Simulation summary

YCI in C2/m, No. 12, 2D form, 1 monolayer | DFT-LDA | average DOS within approximately ±0.2 eV of the Fermi level 0.268 states/eV per atom
TaSi2 (tantalum disilicide), (0001) thin film, with a thickness of about 9 Å | DFT (PBEsol) | average DOS within approximately ±0.2 eV of the Fermi level 0.767 states/eV per atom